Calculated properties

| Formula | Symmetry | Case | Functional | Strain component in the direction normal to (001) [%] |
|---|---|---|---|---|
| YIn$_{4}$N$_{5}$ | I4/m, #87 | +0.75% biaxial strain in the (001) plane | r²SCAN | -0.652 |